DFT results

When aqueous [Au(C5H7O2)(H2O)3]²⁺ (square planar, singlet, ligand bound by 1 C; ligand, in any protonation state: acetylacetonate) is calculated with B3LYP-D4/C-PCM with no outer waters (remark: a structure keeps a stray imaginary mode), the bond length from Au to the ligand's C is 2.083 Å, the shortest bond length from Au to water is 2.017 Å and the longest bond length from Au to water is 2.172 Å.